First-principles data

ωB97X-D3(BJ) run on gas-phase adduct of Sn(CH3O)2(CH3)2 with CH3OH preceding protonolysis to Sn(CH3O)3(CH3) and CH4, spin singlet finished: Sn–C distance (bond broken in the reaction) = 2.10 Å, Mayer bond order of the Sn–C bond broken in the reaction = 1.10, H–O distance (bond broken in the reaction) = 0.98 Å, Mayer bond order of the H–O bond broken in the reaction = 0.91, r_Sn–O (bond formed during the reaction) = 2.75 Å, Mayer bond order for the tin–oxygen bond established in the course of the reaction = 0.17